Computed values

[r2SCAN] amorphous InGaZnO4 of low density (4.75 g/cm³), In atom (neighbours O at 2.14, 2.14, 2.15, 2.19, 2.23 and 2.48 Å; nearest metal Ga at 3.09 Å; 3.83 Å from the defect) at an O vacancy holding one H (charge 0; as H on metal; the missing O was bonded to 2 Ga and 1 Zn; nearest metals Zn at 1.7 Å, Ga at 1.7 Å, Ga at 2.7 Å, Ga at 3.6 Å and In at 3.8 Å) (remark: not checked against measurements; a learned potential made the glass; it may ionize in a larger cell; this method's Ga and In couplings were 30 to 70% too small in two measured radicals; the isotropic part lacks core polarization; this form is never the stable one in HSE06): A_iso(¹¹⁵In) = 175 MHz, principal value of A(¹¹⁵In) with the smallest magnitude = 172 MHz, ¹¹⁵In hyperfine interaction along the principal axis of second-strongest coupling = 172 MHz, largest-magnitude principal value of the ¹¹⁵In hyperfine tensor = 180 MHz